First-principles data

With BLYP, we obtain for InBiTe2 in R-3m a Voigt–Reuss–Hill shear modulus of 14.46 GPa, an E_VRH of 35.23 GPa, a single-crystal elastic constant C11 of 47.93 GPa, a single-crystal elastic constant C12 of 10.85 GPa, a single-crystal elastic constant C13 of 12.12 GPa and a single-crystal elastic constant C33 of 27.31 GPa.
Calculations on Au2Cd2Cu2Pd in Pmm2 (1 + 1 superlattice) with PET-MAD-S 1.6 (machine-learned potential) yield a Voigt–Reuss–Hill shear modulus of 27.15 GPa, an E_VRH of 74.73 GPa, a highest Γ-point phonon frequency of the simulation cell of 189.1 cm-1, a ν (Hill average) of 0.377, a longitudinal sound velocity vl (polycrystalline) of 3.443 km/s and a polycrystalline transverse sound velocity of 1.532 km/s.
With MACE-MPA-0 (machine-learned potential), we obtain for Co2MoNbRu2 in P-6m2 (1 + 1 superlattice) a Voigt–Reuss–Hill shear modulus of 113.7 GPa, an E_VRH of 299.0 GPa, a highest Γ-point phonon frequency of the simulation cell of 211.2 cm-1, a ν (Hill average) of 0.316, a longitudinal sound velocity vl (polycrystalline) of 6.405 km/s and a polycrystalline transverse sound velocity of 3.324 km/s.
Calculations on AlCo2GaMn2Rh2 in P-4m2 (1 + 1 superlattice) with SevenNet-l3i5 (machine-learned potential) yield a Voigt–Reuss–Hill shear modulus of 38.06 GPa, an E_VRH of 105.7 GPa, a ν (Hill average) of 0.388, a longitudinal sound velocity vl (polycrystalline) of 4.941 km/s, a polycrystalline transverse sound velocity of 2.111 km/s and a θD^el of 303.0 K.
With BLYP, we obtain for BiInSe2 in R-3m a Voigt–Reuss–Hill shear modulus of 17.11 GPa, an E_VRH of 43.04 GPa, a single-crystal elastic constant C11 of 59.46 GPa, a single-crystal elastic constant C12 of 16.87 GPa, a single-crystal elastic constant C13 of 19.39 GPa and a single-crystal elastic constant C33 of 39.67 GPa.
Calculations on B8 AlP with PET-MAD-S 1.6 (machine-learned potential) yield a Voigt–Reuss–Hill shear modulus of 42.96 GPa, an E_VRH of 112.8 GPa, a single-crystal elastic constant C11 of 171.1 GPa, a single-crystal elastic constant C12 of 69.85 GPa, a single-crystal elastic constant C13 of 52.58 GPa and a single-crystal elastic constant C33 of 213.2 GPa.
With r2SCAN, we obtain for Pb2SeS in R-3m (1 + 1 superlattice) a Voigt–Reuss–Hill shear modulus of 30.69 GPa, an E_VRH of 77.56 GPa, a ν (Hill average) of 0.264, a longitudinal sound velocity vl (polycrystalline) of 3.506 km/s, a polycrystalline transverse sound velocity of 1.986 km/s and a θD^el of 216.4 K.
Calculations on AlGaS2Te in Imm2 (1 + 1 superlattice) with PBEsol yield a Voigt–Reuss–Hill shear modulus of 20.03 GPa, an E_VRH of 48.45 GPa, a highest Γ-point phonon frequency of the simulation cell of 457.2 cm-1, a median optical excitation energy of 5.165 eV, a ν (Hill average) of 0.209 and a longitudinal sound velocity vl (polycrystalline) of 3.770 km/s.
With EAM (force field), we obtain for Cu3NiPt4 in P4/mmm a Voigt–Reuss–Hill shear modulus of 53.48 GPa, an E_VRH of 147.3 GPa, a single-crystal elastic constant C11 of 250.7 GPa, a single-crystal elastic constant C12 of 176.7 GPa, a single-crystal elastic constant C13 of 181.1 GPa and a single-crystal elastic constant C33 of 220.3 GPa.
Calculations on AuCuHgLa in C2/m (2 + 2 superlattice) with PET-MAD-S 1.6 (machine-learned potential) yield a Voigt–Reuss–Hill shear modulus of 16.85 GPa, an E_VRH of 46.88 GPa, a ν (Hill average) of 0.391, a longitudinal sound velocity vl (polycrystalline) of 2.913 km/s, a polycrystalline transverse sound velocity of 1.231 km/s and a θD^el of 147.0 K.
With PET-OMat-S (machine-learned potential), we obtain for AlB2-type B2Hf a Voigt–Reuss–Hill shear modulus of 237.2 GPa, an E_VRH of 534.6 GPa, a single-crystal elastic constant C11 of 573.0 GPa, a single-crystal elastic constant C12 of 30.88 GPa, a single-crystal elastic constant C13 of 128.3 GPa and a single-crystal elastic constant C33 of 430.9 GPa. When it is measured, the shear modulus is 236 GPa (hexagonal, average shear modulus) and the Young's modulus is 520 GPa (approximate value).
Calculations on HfZrNi4Si4 in Cmmm (1 + 1 superlattice) with MACE-MPA-0 (machine-learned potential) yield a Voigt–Reuss–Hill shear modulus of 79.47 GPa, an E_VRH of 204.5 GPa, a ν (Hill average) of 0.287, a longitudinal sound velocity vl (polycrystalline) of 5.961 km/s, a polycrystalline transverse sound velocity of 3.260 km/s and a θD^el of 452.3 K.
Calculations on BiSeTe in C2/m with PBEsol yield a Voigt–Reuss–Hill shear modulus of 13.34 GPa, an E_VRH of 34.78 GPa, a ν (Hill average) of 0.303, a longitudinal sound velocity vl (polycrystalline) of 2.537 km/s, a polycrystalline transverse sound velocity of 1.348 km/s and a θD^el of 142.2 K.
With SevenNet-l3i5 (machine-learned potential), we obtain for C2Fe3Ni3 in P312 (2 + 2 superlattice) a Voigt–Reuss–Hill shear modulus of 72.88 GPa, an E_VRH of 195.9 GPa, a ν (Hill average) of 0.344, a longitudinal sound velocity vl (polycrystalline) of 6.291 km/s, a polycrystalline transverse sound velocity of 3.067 km/s and a θD^el of 478.6 K.
With MACE-MPA-0 (machine-learned potential), we obtain for Al4CoNiPt2 in Pmmm (remark: doubtful: it relaxed to a cell whose proportions differ from the given one's by over 8%) a Voigt–Reuss–Hill shear modulus of 51.18 GPa, an E_VRH of 141.1 GPa, a ν (Hill average) of 0.378, a longitudinal sound velocity vl (polycrystalline) of 5.186 km/s, a polycrystalline transverse sound velocity of 2.296 km/s and a θD^el of 326.8 K.
With PBEsol, we obtain for MgZnO2 in P3m1 (2 + 2 superlattice) a Voigt–Reuss–Hill shear modulus of 43.24 GPa, an E_VRH of 116.9 GPa, a ν (Hill average) of 0.351, a longitudinal sound velocity vl (polycrystalline) of 6.647 km/s, a polycrystalline transverse sound velocity of 3.183 km/s and a θD^el of 467.6 K.
Calculations on CeO4Sn in R-3m (2 + 2 superlattice) with PET-OMat-S (machine-learned potential) yield a Voigt–Reuss–Hill shear modulus of 59.22 GPa, an E_VRH of 159.6 GPa, a ν (Hill average) of 0.348, a longitudinal sound velocity vl (polycrystalline) of 5.969 km/s, a polycrystalline transverse sound velocity of 2.883 km/s and a θD^el of 415.3 K.
With PET-OMat-S (machine-learned potential), we obtain for GeScTi in P4/nmm a Voigt–Reuss–Hill shear modulus of 53.32 GPa, an E_VRH of 134.5 GPa, a single-crystal elastic constant C11 of 145.7 GPa, a single-crystal elastic constant C12 of 81.90 GPa, a single-crystal elastic constant C13 of 47.84 GPa and a single-crystal elastic constant C33 of 201.1 GPa.
Calculations on RbScSe2 in R3m with PET-OMAD-S (machine-learned potential) yield a Voigt–Reuss–Hill shear modulus of 24.06 GPa, an E_VRH of 60.49 GPa, a single-crystal elastic constant C11 of 70.53 GPa, a single-crystal elastic constant C12 of 26.63 GPa, a single-crystal elastic constant C13 of 23.37 GPa and a single-crystal elastic constant C33 of 86.27 GPa.
With SevenNet-0 (machine-learned potential), we obtain for GaNiPdSiSr in Pma2 (2 + 2 superlattice) a Voigt–Reuss–Hill shear modulus of 20.96 GPa, an E_VRH of 58.08 GPa, a ν (Hill average) of 0.385, a longitudinal sound velocity vl (polycrystalline) of 4.209 km/s, a polycrystalline transverse sound velocity of 1.819 km/s and a θD^el of 231.9 K.
Calculations on CoCr4Rh in Pmma (2 + 2 superlattice) with PET-OMat-S (machine-learned potential) yield a Voigt–Reuss–Hill shear modulus of 95.76 GPa, an E_VRH of 252.1 GPa, a ν (Hill average) of 0.316, a longitudinal sound velocity vl (polycrystalline) of 6.460 km/s, a polycrystalline transverse sound velocity of 3.350 km/s and a θD^el of 487.7 K.
With PET-OMat-S (machine-learned potential), we obtain for CdCsS3Sc in Cmcm a Voigt–Reuss–Hill shear modulus of 15.78 GPa, an E_VRH of 39.64 GPa, a highest Γ-point phonon frequency of the simulation cell of 316.0 cm-1, a ν (Hill average) of 0.256, a longitudinal sound velocity vl (polycrystalline) of 3.523 km/s and a polycrystalline transverse sound velocity of 2.018 km/s.
Calculations on AgAuCu4 in C2/m (2 + 2 superlattice) with MACE-MPA-0 (machine-learned potential) yield a Voigt–Reuss–Hill shear modulus of 36.83 GPa, an E_VRH of 100.3 GPa, a ν (Hill average) of 0.362, a longitudinal sound velocity vl (polycrystalline) of 3.939 km/s, a polycrystalline transverse sound velocity of 1.833 km/s and a θD^el of 254.3 K.
Calculations on Cl2LaPrS2 in P4mm (1 + 1 superlattice) with PET-OMat-S (machine-learned potential) yield a Voigt–Reuss–Hill shear modulus of 30.88 GPa, an E_VRH of 80.53 GPa, a highest Γ-point phonon frequency of the simulation cell of 276.1 cm-1, a ν (Hill average) of 0.304, a longitudinal sound velocity vl (polycrystalline) of 4.752 km/s and a polycrystalline transverse sound velocity of 2.521 km/s.
Calculations on Ba2RuNbO6 in Fm-3m with SevenNet-l3i5 (machine-learned potential) yield a Voigt–Reuss–Hill shear modulus of 71.47 GPa, an E_VRH of 187.4 GPa, a single-crystal elastic constant C11 of 276.7 GPa, a single-crystal elastic constant C12 of 110.0 GPa, a single-crystal elastic constant C44 of 64.50 GPa and a highest Γ-point phonon frequency of the simulation cell of 687.5 cm-1.
With SevenNet-0 (machine-learned potential), we obtain for C15 Al2Sc in Fd-3m a Voigt–Reuss–Hill shear modulus of 32.21 GPa, an E_VRH of 86.37 GPa, a single-crystal elastic constant C11 of 134.2 GPa, a single-crystal elastic constant C12 of 68.39 GPa, a single-crystal elastic constant C44 of 31.76 GPa and a ν (Hill average) of 0.341.
Calculations on CGeMnZr in P-6m2 with PET-OMat-S (machine-learned potential) yield a Voigt–Reuss–Hill shear modulus of 78.47 GPa, an E_VRH of 199.3 GPa, a single-crystal elastic constant C11 of 245.6 GPa, a single-crystal elastic constant C12 of 102.7 GPa, a single-crystal elastic constant C13 of 101.9 GPa and a single-crystal elastic constant C33 of 203.2 GPa.
Calculations on Ba2Zn4Si3Ge in Amm2 with MACE-MPA-0 (machine-learned potential) yield a Voigt–Reuss–Hill shear modulus of 34.07 GPa, an E_VRH of 84.96 GPa, a highest Γ-point phonon frequency of the simulation cell of 309.8 cm-1, a ν (Hill average) of 0.247, a longitudinal sound velocity vl (polycrystalline) of 4.350 km/s and a polycrystalline transverse sound velocity of 2.522 km/s.
With MACE-MPA-0 (machine-learned potential), we obtain for AlGa2Ir2Y2 in Cm a Voigt–Reuss–Hill shear modulus of 47.80 GPa, an E_VRH of 123.6 GPa, a highest Γ-point phonon frequency of the simulation cell of 298.0 cm-1, a ν (Hill average) of 0.293, a longitudinal sound velocity vl (polycrystalline) of 4.247 km/s and a polycrystalline transverse sound velocity of 2.299 km/s.
Calculations on Sr2Y2CuAgSeSTe4 in Cm (2 + 2 superlattice) with MACE-MPA-0 (machine-learned potential) yield a Voigt–Reuss–Hill shear modulus of 23.24 GPa, an E_VRH of 58.28 GPa, a ν (Hill average) of 0.254, a longitudinal sound velocity vl (polycrystalline) of 3.533 km/s, a polycrystalline transverse sound velocity of 2.029 km/s and a θD^el of 220.7 K.
With MACE-MPA-0 (machine-learned potential), we obtain for Ni8VW in Pmmm (1 + 1 superlattice) a Voigt–Reuss–Hill shear modulus of 83.76 GPa, an E_VRH of 221.6 GPa, a ν (Hill average) of 0.323, a longitudinal sound velocity vl (polycrystalline) of 5.631 km/s, a polycrystalline transverse sound velocity of 2.879 km/s and a θD^el of 424.5 K.
Calculations on As2Fe3Ti2 in R3m with MACE-MPA-0+D3(BJ) (machine-learned potential) yield a Voigt–Reuss–Hill shear modulus of 82.48 GPa, an E_VRH of 224.2 GPa, a single-crystal elastic constant C11 of 384.7 GPa, a single-crystal elastic constant C12 of 206.9 GPa, a single-crystal elastic constant C13 of 209.7 GPa and a single-crystal elastic constant C33 of 365.6 GPa.